Cu7ZnAl4 (No. 2) by r2SCAN => ⟨V_Bader⟩(Cu) 14.8 Å^3, ⟨V_Bader⟩(Zn) 13.6 Å^3, ⟨V_Bader⟩(Al) 8.5 Å^3
CaIr3Ge2 (No. 191) by r2SCAN => ⟨V_Bader⟩(Ca) 13.4 Å^3, ⟨V_Bader⟩(Ir) 21.1 Å^3, ⟨V_Bader⟩(Ge) 13.2 Å^3
Hg2TeSe (R3m) by r2SCAN+rVV10 => ⟨V_Bader⟩(Hg) 28.7 Å^3, ⟨V_Bader⟩(Te) 38.0 Å^3, ⟨V_Bader⟩(Se) 31.9 Å^3
FeVMoO7 (No. 2) by r2SCAN+U => ⟨V_Bader⟩(Fe) 7.5 Å^3, ⟨V_Bader⟩(V) 7.5 Å^3, ⟨V_Bader⟩(Mo) 11.0 Å^3, ⟨V_Bader⟩(O) 16.4 Å^3
Cs3PtH5 (No. 127) by r2SCAN => ⟨V_Bader⟩(Cs) 38.7 Å^3, ⟨V_Bader⟩(Pt) 31.7 Å^3, ⟨V_Bader⟩(H) 11.8 Å^3
Zr2TiIr9 (No. 123) by r2SCAN => ⟨V_Bader⟩(Zr) 10.8 Å^3, ⟨V_Bader⟩(Ti) 8.4 Å^3, ⟨V_Bader⟩(Ir) 16.8 Å^3
In4Bi5 (No. 12) by r2SCAN+rVV10 => ⟨V_Bader⟩(In) 26.9 Å^3, ⟨V_Bader⟩(Bi) 33.9 Å^3
Sc2Ir5SiB2 (No. 127) by r2SCAN => ⟨V_Bader⟩(Sc) 9.2 Å^3, ⟨V_Bader⟩(Ir) 17.8 Å^3, ⟨V_Bader⟩(Si) 10.2 Å^3, ⟨V_Bader⟩(B) 6.8 Å^3
Y3MgAl (No. 63) by r2SCAN => ⟨V_Bader⟩(Y) 23.2 Å^3, ⟨V_Bader⟩(Mg) 21.1 Å^3, ⟨V_Bader⟩(Al) 42.5 Å^3
Yb3Si5 (No. 189) by r2SCAN => ⟨V_Bader⟩(Yb) 15.8 Å^3, ⟨V_Bader⟩(Si) 22.1 Å^3
ordered BiOI0.25Cl0.75 (No. 99) by r2SCAN+rVV10 => ⟨V_Bader⟩(Bi) 18.4 Å^3, ⟨V_Bader⟩(O) 11.9 Å^3, ⟨V_Bader⟩(I) 39.3 Å^3, ⟨V_Bader⟩(Cl) 26.6 Å^3
C12H20MgN2 (No. 2) by r2SCAN+rVV10 => ⟨V_Bader⟩(N) 14.9 Å^3, ⟨V_Bader⟩(H) 7.2 Å^3, ⟨V_Bader⟩(Mg) 6.4 Å^3, ⟨V_Bader⟩(C) 10.2 Å^3